Computed values

## Ca2Zn3Al in P63/mmc, (10-10) surface, 4.8 Å film
HSE06 results
remark: doubtful
N(E) within ~0.2 eV of E$_{F}$: 0.594 states/eV per atom

## Ti5Ni7 in P-3m1, (10-10) surface, 12.4 Å film
HSE06 results
N(E) within ~0.2 eV of E$_{F}$: 0.673 states/eV per atom

## (100) WRh$_{3}$ surface in I4/mmm, 9.5 Å film
HSE06 results
N(E) within ~0.2 eV of E$_{F}$: 0.521 states/eV per atom

## (10$\bar{1}$0) TaReSi surface in P$\bar{6}$2m, 5.9 Å film
HSE06 results
N(E) within ~0.2 eV of E$_{F}$: 0.540 states/eV per atom

## (10$\bar{1}$0) Au$_{5}$CuSn$_{6}$ surface in P$\bar{3}$1m, 6.4 Å film
optPBE-vdW results
N(E) within ~0.2 eV of E$_{F}$: 0.615 states/eV per atom

## Zr$_{2}$TaSiC$_{4}$ in P3m1
HSE06 results
N(E) within ~0.2 eV of E$_{F}$: 0.365 states/eV per atom

## HfTi3Cu2 in P4mm, (110) surface, 8.4 Å film
PBEsol results
N(E) within ~0.2 eV of E$_{F}$: 1.371 states/eV per atom

## (110) Au$_{6}$InSn$_{3}$ surface in Cmc2$_{1}$, 13.9 Å film
PBEsol results
N(E) within ~0.2 eV of E$_{F}$: 0.372 states/eV per atom

## LaCuCoP2 in I-4m2, (100) surface, 5.9 Å film
rMS-RPBEl results
N(E) within ~0.2 eV of E$_{F}$: 0.528 states/eV per atom
degree of spin polarisation around E$_{F}$: -24.35 %
largest local spin magnetic moment μ$_{spin}$: 1.256 μB

## Ti5Ge in Cmmm
PBEsol results
N(E) within ~0.2 eV of E$_{F}$: 1.147 states/eV per atom

## (010) IrPdSi$_{2}$ surface in P2$_{1}$/m, 7.0 Å film
PBEsol results
N(E) within ~0.2 eV of E$_{F}$: 0.480 states/eV per atom

## (10$\bar{1}$0) MgYZn surface in P$\bar{6}$2m, 19.3 Å film
vdW-DF3-opt2 results
N(E) within ~0.2 eV of E$_{F}$: 0.945 states/eV per atom

## (101) Y$_{5}$Sc$_{4}$Rh$_{4}$ surface in I4/m, 7.8 Å film
PBEsol results
N(E) within ~0.2 eV of E$_{F}$: 1.038 states/eV per atom

## (101) Ir$_{4}$CoAl$_{5}$ surface in P4/mmm, 11.6 Å film
LDA results
N(E) within ~0.2 eV of E$_{F}$: 0.398 states/eV per atom
largest local spin magnetic moment μ$_{spin}$: 0.001 μB

## (001) SrPdSi surface in P2$_{1}$3, 13.0 Å film
SCAN+rVV10 results
N(E) within ~0.2 eV of E$_{F}$: 0.471 states/eV per atom

## CoCu8 in I4/mmm, (101) surface, 9.7 Å film
HSE06 results
N(E) within ~0.2 eV of E$_{F}$: 0.272 states/eV per atom
degree of spin polarisation around E$_{F}$: -7.95 %
largest local spin magnetic moment μ$_{spin}$: 2.009 μB

## (0001) Mg$_{4}$Cu$_{2}$Zn surface in R$\bar{3}$m, 21.1 Å film
LDA results
N(E) within ~0.2 eV of E$_{F}$: 0.360 states/eV per atom

## Au2Zn2Al, (010) film, about 14 Å thick (on the ordered crystal's own axes)
PBEsol results
N(E) within ~0.2 eV of E$_{F}$: 0.367 states/eV per atom

## Y2AuSi2 in P4/mbm, (100) surface, 13.6 Å film
LDA results
N(E) within ~0.2 eV of E$_{F}$: 0.543 states/eV per atom

## Ni$_{2}$As in Fm$\bar{3}$m
r2SCAN+rVV10 results
N(E) within ~0.2 eV of E$_{F}$: 0.845 states/eV per atom
average band velocity magnitude at E$_{F}$: 4.459 10⁵ m/s

## (10$\bar{1}$0) AuCu surface in R$\bar{3}$m, 12.2 Å film
r²SCAN results
N(E) within ~0.2 eV of E$_{F}$: 0.286 states/eV per atom

## (100) BaAg$_{2}$GaSn surface in P4/nmm, 11.8 Å film
PBEsol results
N(E) within ~0.2 eV of E$_{F}$: 0.610 states/eV per atom

## SrCu$_{3}$, thin (11$\bar{2}$0)-oriented layer, about 10 Å thick, with Au for the outermost Cu
PBEsol results
remark: doubtful
N(E) within ~0.2 eV of E$_{F}$: 0.432 states/eV per atom

## (010) MnFe$_{3}$Co$_{2}$ surface in Cmmm, 11.9 Å film
r²SCAN results
N(E) within ~0.2 eV of E$_{F}$: 0.661 states/eV per atom
degree of spin polarisation around E$_{F}$: -48.98 %
largest local spin magnetic moment μ$_{spin}$: 3.266 μB

## (100) MoCoNi$_{2}$Si$_{5}$ surface in Imm2, 7.6 Å film
LDA results
N(E) within ~0.2 eV of E$_{F}$: 0.496 states/eV per atom

## Fe4Ni5 in Immm, (010) surface, 13.2 Å film
PBEsol results
N(E) within ~0.2 eV of E$_{F}$: 1.022 states/eV per atom
degree of spin polarisation around E$_{F}$: -68.29 %
largest local spin magnetic moment μ$_{spin}$: 2.892 μB

## (0001) RhPd$_{3}$As$_{8}$ surface in R$\bar{3}$, 6.9 Å film
r2SCAN-L results
remark: doubtful: the cells may differ in a second way, such as a distortion that only some of them made, so their differences needn't come from the stated change
N(E) within ~0.2 eV of E$_{F}$: 0.501 states/eV per atom

## SrAu5Ga in I-4m2, (100) surface, 10.7 Å film
PBEsol results
N(E) within ~0.2 eV of E$_{F}$: 0.309 states/eV per atom

## (110) AuInSn surface in F$\bar{4}$3m, 9.3 Å film
LDA results
N(E) within ~0.2 eV of E$_{F}$: 0.310 states/eV per atom

## Pd4Si, (101) film, about 9 Å thick
HSEsol results
N(E) within ~0.2 eV of E$_{F}$: 0.294 states/eV per atom

## Ni$_{3}$AsS, thin (010)-oriented layer, about 13 Å thick (on the ordered crystal's own axes)
r²SCAN results
N(E) within ~0.2 eV of E$_{F}$: 0.735 states/eV per atom

## (11$\bar{2}$0) Sc$_{2}$Au$_{4}$ZnGa surface in R$\bar{3}$m, 9.2 Å film
PBEsol results
N(E) within ~0.2 eV of E$_{F}$: 0.611 states/eV per atom